DFT results

crystal; symmetry; case; functional; remark; result
amorphous HfO2 with 6.7 OH per nm²; -; "reaction [C6H5N]H* + Ru(EtCp)2 → [C6H5N]Ru(EtCp)* + EtCpH (Ru(EtCp)2 = bis(ethylcyclopentadienyl)ruthenium) at a full inhibitor layer of aniline (bound by aniline + OH* → C6H6N* + H2O; 4.2 per nm²), less one molecule per cell,, 1.19 nm² cell, gas at 10 Pa"; transition-state theory on r2SCAN+rVV10; "not checked against measurements; one patch of a glass that a learned potential made; with estimated vibrations"; "log10 of the net rate per site in s⁻¹, ignoring competing reactions (150 °C) -26.4; log10 of the net rate per site in s⁻¹, ignoring competing reactions (250 °C) -21.7; log10 of the net rate per site in s⁻¹, ignoring competing reactions (350 °C) -18.5"
one Hf atom on a perfect, vacancy-free 1H-WS2 ML sheet (freestanding); -; -; HSE06+rVV10 on r2SCAN+rVV10 geometries; "not checked against measurements; a trap on the path costs more to leave; assumes that the spin changes freely"; barrier to pass through the sheet from where it lands 3.09 eV
gaseous Ta(O)H(OiPr)2⁻; -; doublet, anion of: hydridodiisopropoxooxotantalum; ωB97X-D3(BJ); the ion is at best metastable; "shortest Ta-O distance (center to ligand) 1.758 Å; longest Ta-O distance (center to ligand) 2.011 Å; Ta-H distance (center to ligand) 1.836 Å; smallest H-Ta-O angle 88 degrees; largest H-Ta-O angle 129 degrees; smallest O-Ta-O angle 103 degrees"
step in which adsorbed Rh(CH2CHCH2) and adsorbed O react to give adsorbed Rh(CH2CHCH) and adsorbed OH on Rh(211); -; -; rev-vdW-DF2; -; "C-H distance in the transition state (breaking bond) 1.40 Å; H-O distance in the transition state (forming bond) 1.25 Å; magnitude of the transition state's imaginary frequency (rigid slab) 1541 cm-1; net Bader charge on the adsorbate in the transition state -0.62 e; zero-point correction to the forward barrier -0.13 eV"
Ru(0001) with a 0.25 ML p(2×2) O overlayer in hcp hollow sites; -; reaction TiCl4 → TiCl3* + Cl* (dissociative adsorption), 1.01 nm² simulation cell; r2SCAN+rVV10; "this method missed its lab check on barriers; the saddle may be that of another motion"; "activation barrier (from the adsorbed state) 0.30 eV; transition-state energy (relative to the separated reactants) -2.53 eV; reverse barrier 0.14 eV"
Mo4P3; Pnma; -; optB88-vdW//rev-vdW-DF2; not checked against measurements; "harmonic free energy of formation at 200 °C (from solid Mo and black phosphorus) -0.510 eV/atom; harmonic free energy of formation at 300 °C (from solid Mo and black phosphorus) -0.508 eV/atom; harmonic free energy of formation at 400 °C (from solid Mo and black phosphorus) -0.505 eV/atom"
rutile TiO2 with 1 Sn for Ti in 8 formula units; -; (101) film clamped to the lattice of RuO2, space group P-1, the ideal rutile cell's axes; r2SCAN+rVV10; "this method missed its lab check; functionals disagree on whether it's polar; for one orientation of the dopants; r2SCAN+rVV10 missed a lab check of how strain shifts anatase's soft mode; undoped rutile TiO2 comes out much too soft"; "soft-mode frequency along a 30 cm-1; soft-mode frequency along b 30 cm-1; soft-mode frequency along c 30 cm-1; soft-mode share of the ionic permittivity along a 0.83; soft-mode share of the ionic permittivity along b 0.72; soft-mode share of the ionic permittivity along c 0.31"
[Ge(OH)6]²⁻(aq) + C4H6O6(aq) ⇌ [Ge(C4H3O6)(OH)3]²⁻(aq) + 3 H2O; -; ligand, in any protonation state: L-tartrate; PBE0-D3(BJ)/SMD//B3LYP-D4 with no outer waters; not checked against measurements, and ωB97M-V/SMD's mean absolute error on binding constants is 8.1 log units; log10 of the equilibrium constant at 25 °C 30.1
BPSG with an atomic ratio B:P:Si = 3:2:14 (modeled as Si28B6P4O75); -; reaction P-O + H2 → P-H + H-O of one molecule with one P-O bond, minimum over the sampled bonds of this type; r2SCAN on r2SCAN+rVV10 geometries; "barely checked against measurements; the glass is a bond-switching model; probably about 0.2 eV too low, to judge by coupled cluster on molecules; a higher saddle may lie on the way; the H passes by way of another atom"; transition-state energy (relative to the free gas and the empty glass) 1.07 eV
aqueous HF/acetic acid etch step that breaks the Si-O bond of the SiO2 model cluster Si(OSiH3)3-OH; -; 3 more waters included explicitly, 1 mol dm⁻³ etchant with its components already associated, proceeds associatively; ωB97M-V/C-PCM//B3LYP-D4; this method missed its lab check; "Gibbs energy of the reactant complex relative to the separated reactants (25 °C) 32.6 kJ/mol; Gibbs energy of the first transition state relative to the separated reactants (Si-F forms and H transfer, 25 °C) 62.5 kJ/mol; Gibbs energy of the first intermediate relative to the separated reactants (adduct, 25 °C) 51.2 kJ/mol; Gibbs energy of the second intermediate relative to the separated reactants (adduct, 25 °C) 33.1 kJ/mol; Gibbs energy of the third transition state relative to the separated reactants (Si-O breaks, 25 °C) 37.7 kJ/mol; Gibbs energy of the product complex relative to the separated reactants (25 °C) 11.4 kJ/mol"
gas-phase dissociative electron attachment e⁻ + BMe(NH3) → B(NH3)⁻ (as loosely held pieces) + CH3; -; -; PBE0-D3(BJ)//ωB97X-D3(BJ); not checked against measurements; thermochemical threshold energy at 0 K 0.22 eV
gas-phase silylation TS for Al(CH3)3 + SiH4 → Al(SiH3)(CH3)2 + CH4; -; on the S = 0 spin surface; ωB97X-D3(BJ); -; "magnitude of the imaginary frequency 1375 cm-1; Al-H distance (additional bond between the two reactants) 1.67 Å; Al-H Mayer bond order (additional bond between the two reactants) 0.27; total Hirshfeld charge on the first reactant's atoms 0.03 e"
gas-phase dissociation Ta(NEt)H3 → Ta(NEt)H2 + H; -; -; ωB97M-V//ωB97X-D3(BJ); not checked against measurements; bond dissociation energy at 0 K 3.42 eV
w-AlN:Nd with Nd at 25% of cation sites; -; stress-free, single Al36Nd12N48 special quasirandom structure, lowest-barrier path found without constraints for polarization reversal in 48 formula units; GGA-PBEsol; not checked against measurements; switching barrier 55.0 meV per formula unit
NiCl2(10-14) facet; -; reaction Ni* + 2 Cl* + dmpe(g) → Ni vacancy + NiCl2(dmpe)(g) (dmpe = 1,2-bis(dimethylphosphino)ethane) at a top Ni atom (originally bonded to 5 Cl), in-plane supercell area: 1.44 nm2; r2SCAN+rVV10; "not checked against measurements; another spin state is close in energy"; overall reaction energy per atom removed 0.28 eV
the reaction CHCCHCHCHC* → CCHCHCHC* + CH* on Cu(111); -; -; harmonic transition-state theory on rev-vdW-DF2; this method missed its lab check on barriers; "log10 of the forward rate constant in s⁻¹ (200 °C) -5.5; log10 of the forward rate constant in s⁻¹ (300 °C) -2.3; log10 of the forward rate constant in s⁻¹ (400 °C) 0.0; log10 of the backward rate constant in s⁻¹ (300 °C, per site at unit coverages) 8.4"